TaW2 (space group C2/m), (100) surface, 9.6 Å film by EAM (force field) -> surface energy σ 2.71 J/m^2
orthorhombic tantalum niobium carbide (TaNb3C2) (space group No. 26) by DFT (r2SCAN) -> average volume per atom 14.0 Å3/atom
orthorhombic SnSi5C4Ge2 (space group No. 25), Ge(Sn)[0] defect, 48-atom cell, from the pure elements by DFT (r2SCAN) -> E_f -0.65 eV
SiBiTe3, Sn(Bi) defect in a sheet, 25% Sn by hybrid DFT (HSE06) -> E_vac − EF 5.18 eV